Simulation summary

CdFeInTiO6 (space group No. 31) | r²SCAN+U | magnetic moment per atom: 0.0 Bohr magnetons per atom
GdNbSiN4 (space group No. 33) | r2SCAN (remark: the magnetic order is undecided) | magnetic moment per atom: 1.0 Bohr magnetons per atom
Y2HfSi (space group No. 62) | r2SCAN | magnetic moment per atom: 0.0 Bohr magnetons per atom
FeO(OH) (space group R3m) | r²SCAN+U+rVV10 | magnetic moment per atom: 0.0 Bohr magnetons per atom
GeRuO4 (space group I41md) | r2SCAN | magnetic moment per atom: 0.0 Bohr magnetons per atom
Sc2TiSi (space group P4/nmm) | r2SCAN (remark: the magnetic order is undecided) | magnetic moment per atom: 0.0 Bohr magnetons per atom
Fe3Co2Rh3 (space group No. 166) | r2SCAN | magnetic moment per atom: 2.1 Bohr magnetons per atom
NbMnP (space group No. 62) | PBEsol (remark: the magnetic order is undecided) | magnetic moment per atom: 0.3 Bohr magnetons per atom
Zr5TiN2 (space group No. 63) | r2SCAN | magnetic moment per atom: 0.0 Bohr magnetons per atom
MgNi2Pd9Te2 (space group No. 123) | PBEsol | magnetic moment per atom: 0.0 Bohr magnetons per atom
LiScCo2Pd2Sn2 (space group No. 99) | r2SCAN (remark: the magnetic order is undecided) | magnetic moment per atom: 0.3 Bohr magnetons per atom
Tb3Fe2Si3 (space group No. 63) | r2SCAN (remark: 4f moments left out) | magnetic moment per atom: 0.0 Bohr magnetons per atom
MoFe3Au3ZnSn (space group No. 99) | r2SCAN (remark: the magnetic order is undecided) | magnetic moment per atom: 0.9 Bohr magnetons per atom
SrLa2CoO6 (space group No. 63) | r²SCAN+U | magnetic moment per atom: 0.0 Bohr magnetons per atom
Ag3Cl2F (space group No. 139) | r2SCAN | magnetic moment per atom: 0.0 Bohr magnetons per atom
Ru5B2 (space group No. 8) | r2SCAN | magnetic moment per atom: 0.0 Bohr magnetons per atom
Cu3MgSi4O12 (space group No. 2) | r²SCAN+U (remark: the magnetic order is undecided) | magnetic moment per atom: 0.1 Bohr magnetons per atom
Zr4TaN4 (space group No. 87) | r2SCAN | magnetic moment per atom: 0.0 Bohr magnetons per atom
Al3C2 (space group No. 12) | r2SCAN | magnetic moment per atom: 0.0 Bohr magnetons per atom
Ag2NbO3 (space group R-3) | r²SCAN+rVV10 | magnetic moment per atom: 0.0 Bohr magnetons per atom
bismuthinite (bismuth sulfide) | r²SCAN+rVV10 | magnetic moment per atom: 0.0 Bohr magnetons per atom
Fr2SrCdAt6 (space group No. 87) | r²SCAN+rVV10 | magnetic moment per atom: 0.0 Bohr magnetons per atom
Ca3CTe (space group No. 221) | r²SCAN+rVV10 | magnetic moment per atom: 0.0 Bohr magnetons per atom
AgZn2InSe4 (space group No. 160) | r²SCAN+rVV10 | magnetic moment per atom: 0.0 Bohr magnetons per atom